Simulation summary

PdNi2Si3 in P4mm, -2% uniaxial strain along [100] / DFT-LDA / unit cell dimension c 14.35 Å / ρ 7.080 g/cm^3 / average nearest-neighbor distance 2.315 Å / d_min(Pd–first shell) 2.400 Å / distance from palladium to the furthest atom in its first coordination sphere 2.761 Å / average Poisson strain 0.962 %
ZrMoN2 in P-6m2, -1% biaxial strain in the (10-10) plane / r2SCAN meta-GGA / unit cell dimension c 5.642 Å / ρ 8.231 g/cm^3 / average nearest-neighbor distance 2.180 Å / d_min(Mo–first shell) 2.137 Å / distance from molybdenum to the furthest atom in its first coordination sphere 2.153 Å / perpendicular strain ε⊥ along the (10-10) normal 0.859 %
PbTiN2 in P4/nmm, -3.6% biaxial strain in the (100) plane / r2SCAN meta-GGA / unit cell dimension c 7.352 Å / ρ 8.469 g/cm^3 / average nearest-neighbor distance 2.009 Å / d_min(Pb–first shell) 2.324 Å / distance from lead to the furthest atom in its first coordination sphere 2.324 Å / perpendicular strain ε⊥ along the (100) normal 3.560 %
Hf2TiVN4 in P4mm, -1.2% uniaxial strain along [100] / r2SCAN meta-GGA / unit cell dimension c 8.795 Å / ρ 10.15 g/cm^3 / average nearest-neighbor distance 2.077 Å / d_min(Ti–first shell) 1.983 Å / distance from titanium to the furthest atom in its first coordination sphere 2.359 Å / average Poisson strain 0.315 %
FeNbSe4 in P-6m2, +1.5% uniaxial strain along [11-20] / rev-vdW-DF2 / unit cell dimension c 12.20 Å / ρ 6.294 g/cm^3 / average nearest-neighbor distance 2.506 Å / d_min(Fe–first shell) 2.422 Å / distance from iron to the furthest atom in its first coordination sphere 2.432 Å / average Poisson strain -0.362 %
InGaY2N4 in P-42m, -1.5% biaxial strain in the (100) plane / DFT (PBE) / unit cell dimension c 4.887 Å / ρ 5.467 g/cm^3 / average nearest-neighbor distance 2.105 Å / d_min(Y–first shell) 2.239 Å / distance from yttrium to the furthest atom in its first coordination sphere 2.240 Å / perpendicular strain ε⊥ along the (100) normal 2.008 %
Rh3Te8 in R-3, -1.5% uniaxial strain along [1-100] / DFT (PBEsol) / unit cell dimension c 10.95 Å / ρ 8.492 g/cm^3 / average nearest-neighbor distance 2.634 Å / d_min(Te–first shell) 2.632 Å / distance from tellurium to the furthest atom in its first coordination sphere 2.891 Å / average Poisson strain 0.404 %
MnVO3 in R3c / r2SCAN meta-GGA / unit cell dimension c 13.68 Å / ρ 5.014 g/cm^3 / average nearest-neighbor distance 1.935 Å